With HSEsol, we obtain for ordered Ta₀.₅Nb₀.₅VO₅ (space group #6) (remark: doubtful: it includes the strain energy of another functional's geometry) a mixing energy relative to TaVO₅ and NbVO₅ in the P2/m structure of 0.206 meV atom⁻¹.